LC-ωPBE predicts that a Si dangling bond (backed by two Si and one Ge, a model of the Pb1 centre) near the interface of SiO₂/Si₀.₅Ge₀.₅(001) strained to Si (1.0 Å into the Si0.5Ge0.5 from interface 1, total charge 0, reaction: Si• + HCl → Si-Cl + H) (remark: one path at one site in one model; not checked against measurements) has an energy of the initial state relative to the neutral dangling bond alone and HCl in the gas of 0.22 eV, an energy of the final state relative to the neutral dangling bond alone and HCl in the gas of 1.43 eV and a reaction energy from separated reactants to separated products of 1.40 eV.
DFT-HSE06 predicts that a Ge dangling-bond center with three Ge-O back bonds near the interface of nitrided GeO₂ on (001)-oriented Ge (5.1 Å into the amorphous GeO2 from interface 1, total charge 0, reaction: Ge• + HCl → Ge-Cl + H) (remark: one path at one site in one model; the released atom ends up bonded, not free; not checked against measurements) has an energy of the initial state relative to the neutral dangling bond alone and HCl in the gas of 0.53 eV, an energy of the transition state relative to the neutral dangling bond alone and HCl in the gas of 1.44 eV and an energy of the final state relative to the neutral dangling bond alone and HCl in the gas of 0.25 eV.